Simulation summary

m-HfO₂(-111) fluorinated to 18.3 F per nm², reaction HfCl* + F* + HCl(g) → HfCl2* + HF(g) at a top Hf atom (originally bonded to 6 F; already out on the surface, 6.3 Å from its lattice site), rebuilt surface geometry, in-plane cell area 1.31 nm² by HSE06-D3(BJ)//r2SCAN+rVV10 (remark: not checked against measurements; the surface has many rebuilt forms, and lower ones may exist; the surface is metastable, as it has a lower form) -> reaction energy of the ligand's uptake 0.15 eV
NiO (100) surface, no adsorbates, reaction NiCl2* + TMEDA(g) → NiCl2(TMEDA)* (TMEDA = tetramethylethylenediamine) at a top Ni atom (originally bonded to 5 O), 1.38 nm² supercell by HSE06-D3(BJ)//r2SCAN+rVV10 (remark: not checked against measurements) -> reaction energy of the ligand's uptake -1.34 eV
fluorinated bixbyite In2O3(111), with 3.4 F per nm², reaction In(CH3COO)2* + F* + CH3COOH(g) → In(CH3COO)3* + HF(g) at a top In atom (originally bonded to 3 O and 3 F), 1.78 nm² cell by r2SCAN+rVV10 (remark: not checked against measurements; a state may be metastable) -> reaction energy of the ligand's uptake -0.14 eV
amorphous form of AlF₃, reaction Al(CO)* + CO(g) → Al(CO)2* at a top Al atom (originally bonded to 5 F), 1.39 nm² supercell by ωB97M-V//r2SCAN+rVV10 (remark: not checked against measurements; a state may be metastable; one site of one small amorphous model) -> reaction energy of the ligand's uptake 0.14 eV